{"formula": "gaseous Co(iPr-fmd)2", "case": "iPr-fmd: N,N'-diisopropylformamidinato", "xc": "PBE0-D3(BJ)", "distance from the central Co to the ligand N atom [Å]": 2.025, "intrinsic atomic orbital (IAO) charge of the central Co atom [e]": 1.20, "central-atom Co charge from Bader charge analysis [e]": 1.23}
{"formula": "gaseous Co(NMe2)2", "case": "name: bis(dimethylamido)cobalt", "xc": "ωB97X-D3(BJ)", "distance between the central Co atom and a coordinating N atom [Å]": 1.823, "∠N–Co–N [°]": 180}
{"formula": "gaseous Co(NMe2)", "case": "name: (dimethylamido)cobalt", "xc": "ωB97X-D3(BJ)", "remark": "a ground state's spin is unsure", "distance between Co and N [Å]": 1.782}
{"formula": "gas-phase protolysis CoCp2 + N2H4 → Co(NH2NH)Cp + CpH", "xc": "ωB97X-D3(BJ)", "new Co–N bond length in the first product [Å]": 1.84, "first-product Mayer bond order for the newly created Co–N bond": 1.45, "net atomic charge of Co in the first product by Hirshfeld partitioning [e]": 0.11, "distance between the newly bonded H and C atoms in the second product [Å]": 1.11, "Mayer bond order of the second product's new hydrogen–carbon bond": 0.92}